crystal  symmetry  method  result
Cu5AgAu2  Pbam  r2SCAN  ⟨q_Bader⟩(Cu) 0.21 e; ⟨q_Bader⟩(Ag) 0.01 e; ⟨q_Bader⟩(Au) -0.54 e
RbSO2F  P21/m  r2SCAN  elastic constant C44 6.0 GPa; elastic constant C55 6.4 GPa; elastic constant C66 15.0 GPa; elastic constant C15 1.5 GPa; elastic constant C25 0.4 GPa; elastic constant C35 2.9 GPa
Pt2RuHf  P4/mmm  r2SCAN  interband ε2 at 3 eV 31; interband ε2 at 5 eV 12
TlTeS3  C2/m  r²SCAN+rVV10 shifted to the HSE06 gap  index of refraction at 589 nm for light polarized 17° from the c-axis 3.67; refractive index at 589 nm in a direction 11° from the a axis 4.59; b-axis refractive index at 589 nm 5.12